DFT results

formula, symmetry, case, functional, remark, electron affinity [eV], lab value
In3PAsSb, "Imm2, no. 44", "(100) slab, d_slab = 10.9 Å", revPBE+D3(BJ), -, 3.85, -
Sn2SeTe, "R-3m, no. 166", "(11-20) slab, d_slab = 8.7 Å", DFT-PBEsol, -, 4.03, -
SiGe, Pmm2, "(010) surface, 13.9 Å film, hydrogen-capped", HSE06@PBE, -, 3.30, -
α-cristobalite germanium dioxide, -, "(001) slab, d_slab = 9.1 Å", DFT-PBE, -, 6.01, -
MgO, Fm-3m, "(001) surface, 12.7 Å film", DFT-PBE, -, 1.62, MgO (Fm-3m): electron affinity 1 eV
wurtzite beryllium oxide, -, "(10-10) slab, d_slab = 11.7 Å", HSE06@PBE, -, 1.08, BeO (P63mc): electron affinity 1.5 eV
Sn3GeSe8, P-3m1, "sheet, 1 layer", HSEsol, -, 5.42, -
TaVO5, "P2_1/m, no. 11", "(010) slab, d_slab = 3.7 Å", r²SCANh, -, 4.63, -
Zn2STe, R3m, "(11-20) surface, 4.0 Å film", DFT (LDA), -, 2.96, -
Sc3SbAs2Se3Te6, -, 2D slab, PW91, doubtful, 5.10, -
antifluorite Rb2Se, Fm-3m, "(110) surface, 11.5 Å film", PBE0@PBE, -, 1.29, -
MgZn2O3, C2, "(100) surface, 14.5 Å film", DFT-PBEsol, -, 4.01, -
cadmium bromide, -, "V_{Cd}^{0} in a sheet, 36-atom host supercell", DFT-HSE06, -, 7.79, -
BiSbSe2Te, -, 2D slab, HSE06@PBE, -, 4.46, -
gallium selenide, -, "As_{Se} in a sheet, 1 out of 18", DFT-PBEsol, -, 5.44, -
aluminum arsenide, -, "(110) slab, d_slab = 12.2 Å", PBE0@PBE, -, 3.79, AlAs (F-43m): electron affinity 3.5 eV (300 K)
stishovite (silica), "P4_2/mnm, no. 136", "(110) slab, d_slab = 14.8 Å", HSE06@PBE, -, 3.35, "SiO2 (amorphous): electron affinity 0.9 eV (300 K, approximate)"
Tl2ClI, Amm2, "sheet, 1 layer", HSE06@PBE, doubtful, 2.54, -
BaSrSi4, C2221, "(110) surface, 13.3 Å film", DFT-r2SCAN, -, 3.27, -
InBNP, "P3m1, no. 156", "(11-20) slab, d_slab = 10.1 Å", HSE03, -, 4.06, -
WMoS4, -, 2D slab, TPSS, -, 4.01, -
InGaAsP, "P3m1, no. 156", "(11-20) slab, d_slab = 6.2 Å", DFT (LDA), -, 4.61, -
ferroelectric orthorhombic hafnium oxide, -, "(100) slab, d_slab = 10.4 Å", DFT-PBE, -, 2.83, HfO2 (phase not stated): electron affinity 2.5 eV
Sn2S3Se, "Pm, no. 6", "2D slab, 4-layer slab", PBEsol+D3(BJ), doubtful, 5.56, -
Ga3Al2As4Sb, "Imm2, no. 44", "(010) slab, d_slab = 4.1 Å", DFT-PBE, -, 3.80, -
SrAl2Si2, "P-3m1, no. 164", "(11-20) slab, d_slab = 8.4 Å", PBE+D4, -, 3.21, -
3C-SiC, F-43m, "(110) surface, 6.2 Å film, hydrogen-capped", DFT (LDA), -, 2.96, -
Cd2SeS, "Pmn2_1, no. 31", "(100) slab, d_slab = 4.3 Å", DFT-PBE, -, 3.89, -
GeSb2Se4, -, "Te_{Se} (site 4 of 4) in a sheet, 1 out of 16", r²SCAN+rVV10, doubtful, 4.48, -
B6C3SeS2, -, 2D slab, DFT-PBEsol, doubtful, 3.69, -
Pb2SnSeTe2, "P-3m1, no. 164", "(10-10) slab, d_slab = 15.7 Å", DFT-PBE, -, 3.88, -
MgSnO2, "P2_1/m, no. 11", "(010) slab, d_slab = 7.0 Å", HSE06+D3(BJ), -, 2.49, -